Within DFT-r2SCAN, WO3 (tungstia) in Cmcm (-3% strain along the [100] axis, no transverse cell relaxation) is found to have a total energy per atom referenced to zero strain of 10.90 meV/atom and a uniaxial stress (+ tensile, − compressive) of -8.293 GPa. Within DFT-PBEsol, a 2D sheet of Pb2SSe (strained +0.5% along both in-plane axes) is found to have a total energy per atom referenced to zero strain of 0.413 meV/atom and an average in-plane stress (tensile positive) of 0.332 N/m. In3GaN4 in P3m1 ((0001) biaxial strain, ε = -2%) was studied in DFT-PBE, where its total energy per atom referenced to zero strain equals 9.981 meV/atom and its half-trace of the in-plane stress tensor (compression negative) equals -5.338 GPa. anatase-type tin(IV) oxide (+2.4% biaxial (001) strain at constant perpendicular cell length) was studied in DFT-PBEsol, where its total energy per atom referenced to zero strain equals 15.44 meV/atom and its half-trace of the in-plane stress tensor (compression negative) equals 7.353 GPa. 3R-moly disulfide in R3m (under uniaxial strain of -1% in the [0001] direction) was studied in GFN1-xTB (tight binding) (remark: doubtful: it relaxed to a cell whose proportions differ from the given one's by over 8%), where its total energy per atom referenced to zero strain equals 0.430 meV/atom and its uniaxial stress (+ tensile, − compressive) equals -0.797 GPa. Within PET-OMAD-S (machine-learned potential), CsTlF3 in Fm-3m ((110) biaxial strain, ε = -0.8%) is found to have a total energy per atom referenced to zero strain of 0.406 meV/atom and a half-trace of the in-plane stress tensor (compression negative) of -0.387 GPa. IrCo3Si4 in R3 ((0001) biaxial strain, ε = -2%) was studied in MACE-MPA-0 (machine-learned potential), where its total energy per atom referenced to zero strain equals 12.70 meV/atom and its half-trace of the in-plane stress tensor (compression negative) equals -9.162 GPa. Zr3Ag in Pm-3m (-1.5% biaxial (001) strain at constant perpendicular cell length) was studied in MACE-MPA-0 (machine-learned potential), where its total energy per atom referenced to zero strain equals 6.542 meV/atom and its half-trace of the in-plane stress tensor (compression negative) equals -3.416 GPa. YGe2InTe5 in P3m1 (-3% biaxial strain in the (0001) plane) was studied in rev-vdW-DF2, where its total energy per atom referenced to zero strain equals 14.35 meV/atom and its half-trace of the in-plane stress tensor (compression negative) equals -2.576 GPa. FeNi2O4 in Fd-3m ((001) biaxial strain, ε = +1.6%) was studied in PET-OMAD-S (machine-learned potential), where its total energy per atom referenced to zero strain equals 1.679 meV/atom and its half-trace of the in-plane stress tensor (compression negative) equals 2.035 GPa. Ni3Au2Cd3 in Pmmm ((001) biaxial strain, ε = -0.8%) was studied in PET-OMAD-S (machine-learned potential), where its total energy per atom referenced to zero strain equals 0.985 meV/atom and its half-trace of the in-plane stress tensor (compression negative) equals -1.359 GPa. Sr4As2O in I4/mmm (under uniaxial strain of +3% in the [110] direction) was studied in PBE+D3(BJ), where its total energy per atom referenced to zero strain equals 5.880 meV/atom and its uniaxial stress (+ tensile, − compressive) equals 2.310 GPa. Within DFT-r2SCAN, BAlSb2 in R3m ((0001) biaxial strain, ε = +1%) is found to have a total energy per atom referenced to zero strain of 2.126 meV/atom and a half-trace of the in-plane stress tensor (compression negative) of 1.396 GPa. shandite Ni3Pb2S2 ((0001) biaxial strain, ε = -2%) was studied in DFT-r2SCAN, where its total energy per atom referenced to zero strain equals 5.146 meV/atom and its half-trace of the in-plane stress tensor (compression negative) equals -2.146 GPa. Within PET-MAD-S 1.6 (machine-learned potential), BiAlO3 in R3m (-3% biaxial (0001) strain at constant perpendicular cell length) is found to have a total energy per atom referenced to zero strain of 26.62 meV/atom and a half-trace of the in-plane stress tensor (compression negative) of -13.80 GPa. Within PET-OMat-S (machine-learned potential), MoPdGe in P-62m (+3% biaxial strain in the (10-10) plane) is found to have a total energy per atom referenced to zero strain of 19.51 meV/atom and a half-trace of the in-plane stress tensor (compression negative) of 6.403 GPa.